DFT results

titanium nitride (space group Fm$\bar{3}$m), (331) surface plane, unreconstructed, vicinal to Ti-ended (111), second lowest-energy edge termination in PBEsol at midway chemical potentials, whose least coordinated atom is Ti with 2 neighbours, with 0.33 fewer N atoms per period than the crystal and its terraces would have | RPBE on rescaled PBEsol geometries (remark: not checked against measurements) | surface energy (chemical potentials midway between the pure elements' limits) 3.5 J/m²
unsupported 2-cation-layer slab model of the rutile (P42/mnm) SnO$_2$ (101) surface, bare | PBEsol on r2SCAN+rVV10 geometries (remark: not checked against measurements) | surface energy (mean of both faces) 1.4 J/m² | energy relative to the bulk rutile (P42/mnm) phase 1225.8 meV per cation | magnitude of the difference between its faces' vacuum levels 0.00 eV
nickel (space group Fm$\bar{3}$m), (3 $\bar{1}$ 1) face, unreconstructed, vicinal to (100) | LDA on rescaled PBEsol geometries (remark: not checked against measurements) | surface energy 3.0 J/m²
a free-standing (100) film of 6 cation layers cut from α-PbO2-type (Pbcn) GeO2, indexed on a 4.3 × 5.3 × 4.8 Å cell, with 1 HF taken up on each face per 25 Å² cell | r2SCAN on r2SCAN+rVV10 geometries (remark: not checked against measurements) | surface energy (mean of both faces, relative to the crystal and free HF at 0 K) 0.4 J/m² | energy relative to the bulk rutile (P42/mnm) phase and free HF at 0 K 213.7 meV per cation | energy of the crystal that it was cut from relative to the bulk rutile (P42/mnm) phase 108.8 meV per cation | energy change from the bare film (per HF taken up, negative if favorable) -2.247 eV
Pca2_1 HfO$_2$ (010) slab in vacuum (6 cation layers), polar axis c, 1×2 cell, bare | one-shot HSE06 on r2SCAN+rVV10 orbitals and geometries (remark: not checked against measurements; it may have no barrier to the lower form; only metastable) | surface energy (mean of both faces) 1.9 J/m² | energy relative to the bulk monoclinic (P21/c) phase 601.2 meV per cation
freestanding AlN thin film with (110) surfaces and 10 cation layers derived from the Fm-3m rocksalt structure, 2×2 cell, with 5 H2O taken up on each face per 46 Å² cell | LDA on r2SCAN+rVV10 geometries (remark: the same calculation in r2SCAN+rVV10 missed its lab check) | surface energy (mean of both faces, relative to the crystal and free H2O at 0 K) -2.9 J/m² | energy change from the bare film (per H2O taken up, negative if favorable) -3.734 eV
unsupported 8-cation-layer Hf$_{0.5}$Zr$_{0.5}$O$_2$ (210) slab cleaved from the antipolar Pbca phase, indexed on a 10.0 × 5.2 × 5.1 Å cell, Hf and Zr in alternate planes, with 3 H2O taken up on each face per 73 Å² cell | one-shot HSE06 on r2SCAN+rVV10 orbitals and geometries (remark: the same calculation in r2SCAN+rVV10 missed its lab check) | surface energy (mean of both faces, relative to the crystal and free H2O at 0 K) 0.4 J/m² | energy change from the bare film (per H2O taken up, negative if favorable) -1.724 eV
t-ZrO$_2$ (112) slab in vacuum (P42/nmc, 10 cation layers), indexed on a 3.6 × 3.6 × 5.2 Å cell, bare | one-shot HSE06 on r2SCAN+rVV10 orbitals and geometries (remark: not checked against measurements; it may have no barrier to the lower form; only metastable) | surface energy (mean of both faces) 1.5 J/m² | energy relative to the bulk monoclinic (P21/c) phase 450.8 meV per cation